When chalcopyrite GaAgS$_2$ is calculated with r²SCAN+rVV10, the G is 18 GPa and the Young modulus is 51 GPa. In experiments on it, the shear modulus is 19 GPa and the Young's modulus is 52 GPa.
We ran r2SCAN on FeMn$_2$Ge$_3$ in Cmmm, #65 and found that its G is 83 GPa and its Young modulus is 205 GPa.
We ran r²SCAN+rVV10 on CaNa$_2$I$_4$ in Cmmm, #65 and found that its G is 9 GPa and its Young modulus is 22 GPa.
We ran r2SCAN on face-centered cubic Th (spin-restricted) and found that its G is 41.5 GPa and its Young modulus is 99.8 GPa. Measurements on Th (Fm-3m) find a shear modulus of 27.69 GPa (298 K, average of experimental values) and a Young's modulus of 75.8 GPa.
When V$_2$TiC$_3$ in Immm, #71 is calculated with r2SCAN, the G is 218 GPa and the Young modulus is 527 GPa.
We ran r2SCAN on Y3Ni2Zn9 in Immm and found that its G is 34 GPa and its Young modulus is 91 GPa.
When Ca$_3$AsP$_2$ in P$\bar{6}$2m, #189 is calculated with r2SCAN, the G is 34 GPa and the Young modulus is 84 GPa.
When Rh$_2$LaB$_2$ in Fddd, #70 is calculated with r2SCAN, the G is 49.4 GPa and the Young modulus is 135 GPa.